DFT results

According to PBE+D3(BJ), HfZrVTe6 in P3m1 (+3% uniaxial strain along [1-100]) has an average transverse strain of -0.710 %. According to PBE, NbMoN2 in P63/mmc (+2.4% uniaxial strain along [0001]) has an average transverse strain of -0.523 %. According to PBEsol, CdZnO2 in P3m1 (-3% uniaxial strain along [0001]) has an average transverse strain of 1.301 %. At the PBE level, LiBaGaF6 in No. 163 (uniaxial strain ε = +1% along [0001]) shows an average transverse strain of -0.327 %. At the PBEsol level, YSc in P-6m2 (-0.75% uniaxial strain along [0001]) shows an average transverse strain of 0.154 %. According to PBEsol, NbSiC2 in No. 156 (uniaxial strain ε = -2% along [11-20]) has an average transverse strain of 0.487 %. According to PBEsol, CdPO3 in No. 146 (uniaxial strain ε = +2.4% along [0001]) has an average transverse strain of -0.407 %. At the PBEsol level, TaPbSe2 in P-6m2 (-2% uniaxial strain along [11-20]) shows an average transverse strain of 0.436 %. At the PBEsol level, TaGaP in No. 189 (uniaxial strain ε = +1.5% along [0001]) shows an average transverse strain of -0.452 %. At the r2SCAN+D3(BJ) level, SnGeSSe3 in No. 156 (uniaxial strain ε = +1% along [1-100]) shows an average transverse strain of -0.305 %. At the PBEsol level, GeSiO4 in No. 82 (uniaxial strain ε = +1% along [001]) shows an average transverse strain of -0.409 %. At the rVV10 level, Ge2Sc2Te5 in No. 164 (uniaxial strain ε = +2% along [1-100]) shows an average transverse strain of -0.484 %. At the PBEsol level, HfO2 in P42/nmc (+2% uniaxial strain along [001]) shows an average transverse strain of -0.207 %. At the PBE level, Al2AsSb in No. 160 (uniaxial strain ε = +3% along [11-20]) shows an average transverse strain of -0.727 %. At the PBEsol level, Pd3AuSn2 in No. 164 (uniaxial strain ε = -1% along [1-100]) shows an average transverse strain of 0.424 %. According to PBE+D3(BJ), zirconium trichloride in No. 193 (uniaxial strain ε = +1.5% along [1-100]) has an average transverse strain of -0.196 %. According to PBEsol, Sn2GePb5 in P3m1 (+1.5% uniaxial strain along [0001]) has an average transverse strain of -0.570 %. According to PBEsol, TiHfCN in R3m (+1.5% uniaxial strain along [0001]) has an average transverse strain of -0.328 %. According to r²SCAN, W7Mo in No. 115 (uniaxial strain ε = -3% along [110]) has an average transverse strain of 1.042 %. At the PBEsol level, Cs3CuO in No. 194 (uniaxial strain ε = -1% along [1-100]) (remark: doubtful) shows an average transverse strain of 0.258 %. According to PBE, CuPt-ordered InGaSb2 (uniaxial strain ε = +1.2% along [0001]) has an average transverse strain of -0.241 %. According to r²SCAN, Cd6SeSTe4 in P3 (-2.4% uniaxial strain along [1-100]) has an average transverse strain of 0.804 %. At the PBE level, Hf2Zr3O10 in No. 166 (uniaxial strain ε = -2% along [0001]) shows an average transverse strain of 0.778 %. According to PBE, Ga2Al5P2As5 in R3m (-4.5% uniaxial strain along [1-100]) has an average transverse strain of 1.143 %. At the PBE level, TiFeO3 in R3c (+0.8% uniaxial strain along [0001]) shows an average transverse strain of -0.269 %. At the PBE+D3(BJ) level, WMo3S7Se in No. 156 (uniaxial strain ε = -3% along [1-100]) shows an average transverse strain of 0.555 %. According to PBE+D3(BJ), BiSbTe3 in No. 160 (uniaxial strain ε = +2.25% along [1-100]) has an average transverse strain of -0.743 %. At the PBEsol level, rutile-type ruthenium dioxide (uniaxial strain ε = +0.5% along [001]) shows an average transverse strain of -0.185 %. According to PBEsol, GST124 in No. 166 (uniaxial strain ε = +2% along [1-100]) has an average transverse strain of -0.791 %. At the PBEsol level, Au3Pd2Cu2Al2 in P3m1 (-0.75% uniaxial strain along [0001]) shows an average transverse strain of 0.226 %. According to PBEsol, MnFe2Pt4Ni5 in No. 99 (uniaxial strain ε = +1.5% along [001]) has an average transverse strain of -0.498 %. According to PBE, Hf2CN in No. 166 (uniaxial strain ε = +1% along [100]) has an average transverse strain of -0.212 %.